Relaxed structures from a DFT study of SiHCl3 adsorbed on bare AlN(10-10)

They can include metastable forms and reference structures, such as a clean host or a free molecule. Learned potentials proposed many of the starting structures, and made any amorphous part.

A slab (Al48Cl3HN48Si), relaxed in r2SCAN+rVV10 with the first 48 atoms held:
101
Lattice="10.556 0 0 -4.6852 8.7729 0 0 0 30" pbc="T T F"
N 8.3 0.931 5.001
N 0.482 2.393 5
N 3.22 3.856 5
N 5.958 5.318 5
N -1.861 6.78 5
N 0.877 8.242 5
Al 1.306 0.851 5.201
Al 4.044 2.313 5.201
Al 6.782 3.775 5.202
Al -1.037 5.237 5.201
Al 1.701 6.699 5.201
Al 4.439 8.161 5.201
Al 6.656 0.716 5.763
N 3.024 0.928 5.84
Al -1.162 2.178 5.763
N 5.762 2.39 5.841
Al 1.576 3.64 5.763
N -2.057 3.853 5.841
Al 4.313 5.102 5.763
N 0.681 5.315 5.84
Al -3.505 6.564 5.763
N 3.419 6.777 5.84
Al -0.767 8.026 5.763
N -4.399 8.239 5.84
N 6.92 0.221 7.64
N -0.898 1.683 7.64
N 1.84 3.146 7.64
N 4.577 4.608 7.64
N -3.241 6.07 7.64
N -0.503 7.532 7.64
Al -0.009 0.019 7.68
Al 2.728 1.482 7.68
Al 5.466 2.944 7.681
Al -2.352 4.406 7.681
Al 0.386 5.868 7.68
Al 3.123 7.33 7.68
Al 5.277 0.003 8.512
N 1.644 0.218 8.535
Al 8.015 1.465 8.512
N 4.381 1.681 8.535
Al 0.197 2.927 8.512
N 7.119 3.143 8.536
Al 2.934 4.389 8.512
N -0.699 4.605 8.535
Al 5.673 5.851 8.512
N 2.038 6.067 8.535
Al -2.146 7.314 8.512
N 4.777 7.529 8.535
Al 1.376 0.736 10.35
N 8.287 0.956 10.321
Al 4.1 2.206 10.335
N 0.481 2.412 10.329
Al 6.838 3.655 10.348
N 3.208 3.874 10.318
Al -0.985 5.121 10.342
N 5.946 5.33 10.325
Al 1.762 6.582 10.341
N -1.871 6.807 10.329
Al 4.505 8.053 10.337
N 0.866 8.258 10.314
Al 6.633 0.734 11.183
N 3.036 0.963 11.244
Al -1.178 2.212 11.181
N 5.728 2.4 11.238
Al 1.563 3.686 11.193
N 8.477 3.871 11.221
Al 4.284 5.138 11.183
N 0.656 5.337 11.196
Al 7.031 6.596 11.18
N 3.413 6.808 11.188
Al -0.766 8.058 11.2
N -4.407 8.266 11.213
N 6.922 0.219 12.982
N -0.881 1.662 13.024
N 1.878 3.125 13.028
N 4.579 4.565 13.004
N 7.323 6.036 13.023
Al 3.142 7.308 13.048
N -0.493 7.535 13.022
Al 2.709 1.435 13.066
Al 5.514 2.932 13.056
Al 8.22 4.363 13.101
Al 0.394 5.838 13.06
Al 5.878 8.754 13.089
Al 5.596 5.957 13.649
Al 7.957 1.559 13.667
Al 0.151 3.046 13.659
Al -2.203 7.415 13.662
N 1.658 0.19 13.846
Al 2.869 4.532 13.773
N -0.686 4.585 13.84
N 2.031 6.085 13.762
N 4.782 7.506 13.83
N 7.121 3.106 13.875
Al 0.662 8.686 13.9
N 4.397 1.641 14.042
Si 4.314 1.961 15.728
Cl 3.333 3.961 15.95
Cl 1.105 8.371 15.995
H 5.519 2.356 16.449
Cl 2.938 0.968 16.857
